Task: estimate the r²SCAN molecular dynamics result for the recoil ejection of ZnBr from the surface of amorphous InGaZnO4 with 2 Br substituted for each O at 0.9 per nm², from the bare surface (single trajectory, E_recoil = 12.58 eV, ZnBr with its bridging ligands kicked collectively along the outward normal, 2 Zn–O + 1 Zn–Br + 1 Br–Zn bonds to the surface, Zn depth 1.53 Å below the top atom, cell area 1.16 nm², 0 K) (remark: a learned potential made the glass).
Answer: Ek of ZnBr normal to the surface (t = 14.11 fs) 11.79 eV, Ek of ZnBr normal to the surface (t = 25.51 fs) 10.83 eV, Ek of ZnBr normal to the surface (t = 39.84 fs) 9.56 eV, Ek of ZnBr normal to the surface (t = 55.27 fs) 8.18 eV, Ek of ZnBr normal to the surface (t = 71.54 fs) 6.81 eV and Ek of ZnBr normal to the surface (t = 88.47 fs) 5.52 eV